Simulation summary

Calculations on one impact of a neutral 50 eV Ar atom on bare Si(100), with buckled dimers (p(2×2)) (incident along the normal, aimed at a point 0.1 Å from the highest Si atom, on a line that passes 0.10 Å from Si at the top and 1.82 Å from Si 1.4 Å below the top, slab at 0 K) with RPBE on r2SCAN geometries (remark: not checked against measurements; a longer run might end differently; one trajectory, not a mean) yield a permanent energy change of the relaxed substrate and any sputtered or scattered species at rest, referenced to the unbombarded substrate and free projectile of 4.74 eV.

With RPBE on r2SCAN geometries, we obtain for one impact of a neutral 25 eV Ar atom on rearranged form of amorphous SiO2 with F (incident along the normal, aimed at a point 0.1 Å from the middle of the widest gap between the top atoms, on a line that passes 1.84 Å from F 0.5 Å below the top and 1.56 Å from O 1.2 Å below the top, slab at 0 K) (remark: not checked against measurements; one trajectory, not a mean; a learned potential made the glass) a permanent energy change of the relaxed substrate and any sputtered or scattered species at rest, referenced to the unbombarded substrate and free projectile of 4.25 eV.

With RPBE on r2SCAN geometries, we obtain for one impact of a neutral 35 eV Ar atom on bare monoclinic HfO2(-111) (incident along the normal, aimed at a point 0.1 Å from the highest atom, which is O, on a line that passes 0.10 Å from O at the top and 1.82 Å from Hf 0.9 Å below the top, slab at 0 K) (remark: not checked against measurements; one trajectory, not a mean) a permanent energy change of the relaxed substrate and any sputtered or scattered species at rest, referenced to the unbombarded substrate and free projectile of 1.19 eV.